Crystal & Case & Functional & Remark & Result \\
\hline
CO adsorbed on Al-terminated γ-TiAl(110) precovered with 17.5 Al per nm² & 1.37 nm² cell & rev-vdW-DF2 & - & q$_{Bader}$(ads) -2.99 e; ΔΦ$_{ads}$ -0.07 eV; highest harmonic vibrational frequency of the adsorbate 673 cm-1 \\
atomic N adsorbed on β-Si3N4(0001) with 6.0 Cl and 6.0 NH per nm² & coverage 0.67 per nm² & r2SCAN+rVV10 & at best metastable, as a reacted form is lower in r2SCAN+rVV10; a bond of the surface opens & total Bader charge summed over the adsorbate atoms, net of nuclear charge -0.90 e; adsorption-induced change in vacuum level, ΔE$_{vac}$ 0.16 eV; adsorbate spin magnetic moment from Hirshfeld partitioning (absolute value) 0.55 μ_B \\